First-principles data

The Vac$_{Ga}$ (q = 0) defect (site 3 of 3) in Al$_3$Ga$_3$As$_5$Sb (P3m1, No. 156) (36-site supercell, all Δμ = 0 relative to the elemental phases) was studied in PBE+D3 (remark: doubtful: it includes the strain energy of another functional's geometry), where its defect formation enthalpy ΔH$_f$ equals 3.3 eV.
Within PET-OMAD-S (machine-learned potential), a neutral Ru vacancy in WRu (P-6m2) (36-atom cell, Ru-rich) is found to have a defect formation enthalpy ΔH$_f$ of 3.3 eV.
Within PW91, a neutral Nb-on-W antisite in Nb2WCrN2 (P4mm) (24-atom cell, from the pure elements) (remark: doubtful: it includes the strain energy of another functional's geometry) is found to have a defect formation enthalpy ΔH$_f$ of -0.2 eV.
Within SevenNet-0+D3(BJ) (machine-learned potential), the Vac$_{O}$ (q = 0) defect in Ge$_2$CO$_2$ (I$\bar{4}$m2, No. 119) (-0.5% biaxial strain in the (001) plane of the ordered structure, 25-atom supercell, referenced to the pure elements) is found to have a defect formation enthalpy ΔH$_f$ of 2.7 eV.
Within PBEsol, a neutral C vacancy in C (Fd-3m) (54-atom cell, from the pure elements) is found to have a defect formation enthalpy ΔH$_f$ of 6.2 eV. In experiments on C (graphite, P63/mmc), the vacancy formation energy is 7 eV.
Within r2SCAN, a neutral Cr vacancy in AlB2-type CrB2 (P6/mmm) (24-atom cell, B-rich) (remark: doubtful: it includes the strain energy of another functional's geometry) is found to have a defect formation enthalpy ΔH$_f$ of 0.4 eV.
Within PET-MAD-S 1.6+D3(BJ) (machine-learned potential), the S$_{Zn}$ (q = 0) defect (site 5 of 5) in ZnS (Cm, No. 8) (30-site supercell, μ_Zn at the Zn-rich limit) is found to have a defect formation enthalpy ΔH$_f$ of 6.6 eV.
Within PET-OMat-S (machine-learned potential), the Vac$_{Fe}$ (q = 0) defect in CdI2-type FeI$_2$ (24-site supercell, μ_I at the I-rich limit) (remark: doubtful: it includes the strain energy of another functional's geometry) is found to have a defect formation enthalpy ΔH$_f$ of -0.7 eV.
The C$_{i}$ (q = 0) defect in novgorodovaite (CaCH$_2$O$_3$Cl) (32-site supercell, all Δμ = 0 relative to the elemental phases) was studied in r2SCAN, where its defect formation enthalpy ΔH$_f$ equals 4.3 eV.
Within SevenNet-l3i5 (machine-learned potential), the Si$_{N}$ (q = 0) defect (next to 3 Si and 1 Zn) in ZnSiN$_2$ (R3m, No. 160) (28-site supercell, all Δμ = 0 relative to the elemental phases) is found to have a defect formation enthalpy ΔH$_f$ of 4.3 eV.
The Vac$_{Na}$ (q = 0) defect in O3-type CrNaS$_2$ (R$\bar{3}$m, No. 166) (28-site supercell, all Δμ = 0 relative to the elemental phases) was studied in r2SCAN+rVV10 (remark: doubtful: it includes the strain energy of another functional's geometry), where its defect formation enthalpy ΔH$_f$ equals 3.0 eV.
Within r2SCAN, the Vac$_{Ta}$ (q = 0) defect (3-fold site) in ordered Ta$_{0.5}$Nb$_{0.5}$N (Cm, No. 8) (24-site supercell, all Δμ = 0 relative to the elemental phases) (remark: doubtful: it includes the strain energy of another functional's geometry) is found to have a defect formation enthalpy ΔH$_f$ of 4.8 eV.
A neutral vacancy on the Sb sublattice (next to 1 Al, 2 Ga and 1 In) in triclinic AlGaIn₂Sb₄ (P1) (32-atom supercell, elemental reference states) was studied in rev-vdW-DF2 (remark: doubtful: it includes the strain energy of another functional's geometry), where its defect formation enthalpy ΔH$_f$ equals 2.3 eV.
Within vdW-DF-cx, the Vac$_{Sc}$ (q = 0) defect in Sc$_2$Ge$_2$Te$_5$ (P$\bar{3}$m1, No. 164) (36-site supercell, all Δμ = 0 relative to the elemental phases) (remark: doubtful: it includes the strain energy of another functional's geometry) is found to have a defect formation enthalpy ΔH$_f$ of 4.3 eV.
The Ti$_{i}$ (q = 0) defect in TaTiPb$_2$O$_6$ (P4/mmm, No. 123) (30-site supercell, all Δμ = 0 relative to the elemental phases) was studied in SevenNet-l3i5 (machine-learned potential), where its defect formation enthalpy ΔH$_f$ equals 1.6 eV.
Within MACE-MPA-0 (machine-learned potential), the Vac$_{Si}$ (q = 0) defect (site 1 of 3) in SrBa$_2$Si$_6$ (P$\bar{1}$, No. 2) (36-site supercell, all Δμ = 0 relative to the elemental phases) is found to have a defect formation enthalpy ΔH$_f$ of 0.7 eV.